Computed values

Task: estimate the rev-vdW-DF2 result for HfTiZr2Se2O10 (No. 8).
Answer: mixing energy relative to HfZrSeO5 and TiZrSeO5 in the Pm structure -1.611 meV per atom